{"compound": "MgPb4SSe4", "space_group": "I4mm", "method": "PBE", "cell parameter a [Å]": 4.312, "lattice parameter c [Å]": 30.18, "mass density [g/cm³]": 7.107, "average nearest-neighbor distance [Å]": 2.856, "d_min(Pb–first shell) [Å]": 2.879, "longest Pb bond length in the first coordination shell [Å]": 3.427}
{"compound": "monoclinic MnZnS2", "space_group": "Cm, no. 8", "system": "+2% equibiaxial strain in (010), other strain components zero", "method": "r²SCAN", "magnetization M [μ_B/atom]": 0.00}
{"compound": "SnMoSe4", "space_group": "P-3m1", "system": "at 2 GPa", "method": "PBE+D3(BJ)", "dilatation ΔV/V [%]": -3.866}
{"compound": "Ti3NbCo12", "space_group": "Cmmm", "system": "-2.25% biaxial strain in the (010) plane, other dimensions held", "method": "PBEsol", "average nearest-neighbor distance [Å]": 2.435, "d_min(Co–first shell) [Å]": 2.427, "longest Co bond length in the first coordination shell [Å]": 2.528}
{"compound": "monoclinic PdPt3Ge4", "space_group": "Pm, no. 6", "method": "PBEsol", "DOS within ~0.2 eV of E_F [states/eV per atom]": 0.262}
{"compound": "monoclinic Pb4SSe2Te", "space_group": "Cm, no. 8", "method": "r2SCAN+rVV10", "computed bandgap energy [eV]": 0.65}
{"compound": "tetragonal InAl2NSb2", "space_group": "I-4m2, no. 119", "method": "HSEsol", "computed bandgap energy [eV]": 0.00}
{"compound": "cubic Cs2PtH6", "space_group": "Fm-3m, no. 225", "method": "r²SCAN", "volume per atom [Å3/atom]": 20.1}